DFT results

r2SCAN+rVV10 predicts that GeS2 in P4_2/nmc has a ρ_calc of 3.42 g/cm^3, an energy relative to competing phases of 26 meV per atom and an energy of cohesion of 3.78 eV per atom. In experiments on GeS2 (orthorhombic, Fdd2), the density is 2.94 g/cm³ (287 K). In experiments on GeS2 (phase not stated), the cohesive energy is 3.63 eV per atom (heats of formation).
r²SCAN gives Zr3NiRuRhIn3 in P-6 a V/N of 18.5 Å^3/atom.
r2SCAN+rVV10 gives RuAs4 in C2/c a V/N of 19.3 Å^3/atom.
r²SCAN gives ScO in P-6m2 a largest local moment of 0.39 μ_B, a magnetisation μ_0M of 0.00 T and a min(E_non-FM) − E_FM of -31.2 meV per magnetic atom.
r²SCAN predicts that AgZnIn4 in I422 has a ⟨ε_2^inter⟩ (λ = 800–2500 nm) of 73.4, a spectrally averaged (700–1350 nm) volume-normalised absorption of a small nanosphere in water of 1.4 μm² per μm³ and a spectrally averaged (400–700 nm) volume-normalised absorption of a small nanosphere in water of 5.2 μm² per μm³.
r²SCAN gives ZnPt3O4 in P-43n a V/N of 11.7 Å^3/atom.
r2SCAN+rVV10 gives fluorite-type CuAl2 in Fm-3m a ρ_calc of 4.16 g/cm^3, an energy relative to competing phases of -43 meV per atom, an energy of cohesion of 4.07 eV per atom and a DOS at E_F of 0.27 per eV per atom. In the lab, CuAl2 (θ, I4/mcm) shows a density of 4.27 g/cm³.
r²SCAN predicts that β-HgS has a magnetic moment per atom of 0.00 μB per atom.
r²SCAN predicts that ZnBeP2ON4 in Cmc21 (temperature: 300, grain: 20) has a lattice thermal conductivity along the c axis at room temperature (BTE, r2SCAN) of 26.81 W/m·K.
r²SCAN gives Li4Au2InSn in P4/mmm a bandwidth of hyperbolic dispersion of 0.00 eV, a chroma √(a*² + b*²) of 2, a CIE 1976 lightness (L*) of 91, a colour coordinate a* of -2, a CIELAB yellow-blue coordinate b* of -1 and a smallest principal plasma frequency ħω_p of 7.90 eV.
r²SCAN gives SrNiH3 in Pm-3m a smallest principal plasma frequency ħω_p of 4.90 eV, an intermediate-to-maximum principal plasma frequency ratio of 1, a solar absorptance of a flat surface of 44 %, a luminous transmittance in daylight (10 nm film) of 77 %, a localised surface plasmon Q factor (−ε_1/ε_2) for 633 nm light of 0.00 and a R(633 nm) of 4 %.
r²SCAN gives Y2CoIrH12 in R-3m a V/N of 7.8 Å^3/atom.
r²SCAN predicts that Na2BaO in P4/nmm has a magnetic moment per atom of 0.00 μB per atom.
r²SCAN predicts that La2BiHfO4 in P4/mmm has a V/N of 18.1 Å^3/atom.
Boltzmann equation in r2SCAN+rVV10 predicts that Be2SiTe4 in I-42m (temperature: 300) has a direction-averaged lattice contribution to the thermal conductivity at room temperature from Boltzmann transport theory at the r2SCAN level of 3.14 W/m·K, a vdW-corrected r2SCAN phonon thermal conductivity κ_ph in the direction of poorest heat conduction at room temperature of 1.04 W/m·K, a max/min LTC anisotropy at room temperature (DFT-r2SCAN + BTE) of 4.03, a mean phonon Γ/ω (r2SCAN+vdW, 300 K) of 1.6 % and a proportion of κ_L due to wave-like phonon tunnelling at room temperature (Boltzmann equation, r2SCAN) of 2.43 %.
r²SCAN predicts that ScZrNi4B4C2 in P4mm (spin-orbit: if heavy) has a r2SCAN logarithmically averaged phonon energy ħω_log, with the spin-orbit coupling correction if any of 22.9 meV, a clean-limit London penetration depth (r2SCAN, with any spin-orbit correction) of 76 nm, a clean-limit coherence length (r2SCAN, with any SOC correction) of 39 nm, a relative spread of the superconducting gap over the Fermi surface (r2SCAN, with any SOC correction) of 75 %, a product λ⟨ω²⟩ of EPC constant and mean square phonon frequency in r2SCAN, with any SOC correction of 996 meV² and a J_d (clean limit) of 44 MA/cm².